DFT results

formula & case & theory & remark & result \\
\hline
short-circuited metal-insulator-metal stack (metal: Cr(001), insulator: wurtzite AlN(0001)) & 8 cation planes thick, bcc Cr strained to fit the film, abrupt single-domain model, planes counted from the interface that the polarization points away from & r2SCAN+rVV10 & not checked against measurements & out-of-plane polar cation-anion offset in cation plane 7 0.59 Å; out-of-plane polar cation-anion offset in cation plane 8 0.62 Å \\
shorted capacitor of tetragonal (P4mm) BaTiO3 (001) on SrO-ended SrRuO3(001) and under Au(001) & 17 cation planes thick, ending in TiO2, cubic perovskite SrRuO3 and fcc Au strained to fit the film, abrupt single-domain model, polarized away from the top interface, reached by spontaneous reversal from the opposite polarity, planes counted from the interface that the polarization points away from & r2SCAN+rVV10 & not checked against measurements & out-of-plane polar cation-anion offset in cation plane 7 0.14 Å; out-of-plane polar cation-anion offset in cation plane 8 0.12 Å; out-of-plane polar cation-anion offset in cation plane 9 0.14 Å; out-of-plane polar cation-anion offset in cation plane 10 0.12 Å; out-of-plane polar cation-anion offset in cation plane 11 0.14 Å; out-of-plane polar cation-anion offset in cation plane 12 0.12 Å \\
shorted capacitor of wurtzite Al0.67Sc0.33N (0001) between a platinum (111) bottom electrode and a palladium (111) top electrode & 8 cation planes thick, ordered alloy with zigzag chains of the rarer cation, fcc Pt and fcc Pd strained to fit the film, abrupt single-domain model, polarized away from the top interface, planes counted from the interface that the polarization points away from & r2SCAN+rVV10 & not checked against measurements & out-of-plane polar cation-anion offset in cation plane 7 0.51 Å; out-of-plane polar cation-anion offset in cation plane 8 0.56 Å \\
shorted thin-film capacitor of wurtzite-structured Al0.67Sc0.33N(0001) with Ti-terminated TiN(111) as top and bottom electrodes & 8 cation planes thick, ordered alloy with zigzag chains of the rarer cation, rock-salt TiN strained to fit the film, abrupt single-domain model, with Al in place of all the outermost cations at its top interface, polarized away from the top interface, planes counted from the interface that the polarization points away from & r2SCAN+rVV10 & not checked against measurements; the electrode is strained by up to 5.6% & out-of-plane polar cation-anion offset in cation plane 7 0.53 Å; out-of-plane polar cation-anion offset in cation plane 8 0.57 Å \\